compound  symmetry  system  theory  result
Ta5WMn4  P4/mmm, tetragonal  pressurized to 3 GPa  DFT-PBEsol  average volume per atom 14.3 A^3/atom
K2MgZrSe3S  C2/m  C2/m order with 50% unlike pairs  DFT-r2SCAN  hole conductivity effective mass (directional harmonic mean) 0.531 m₀; relative energy vs. Pm ordering 11.83 meV atom⁻¹